First-principles data

## a shorted capacitor of polar (Pca21) ZrO2 (001) between Ti-ended TiN(111) electrodes, 8 cation planes thick, rock-salt TiN strained to fit the film, abrupt single-domain model, polarization counted from cubic fluorite, with 1 O added for each outermost cation at its top interface, polarized away from the top interface
r2SCAN+rVV10 results
remark: not checked against measurements
out-of-plane E-field in the film (negative if depolarizing): -4.3 MV/cm

## a shorted capacitor of polar (Pca21) Hf0.5Zr0.5O2 (001) between W(110) electrodes, 8 cation planes thick, ordered alloy, bcc W strained to fit the film, abrupt single-domain model, polarization counted from cubic fluorite, with 1/2 O removed and 1/2 F added for each outermost cation at its top interface, polarized away from the top interface
LDA on r2SCAN+rVV10 geometries results
remark: not checked against measurements
out-of-plane E-field in the film (negative if depolarizing): 3.7 MV/cm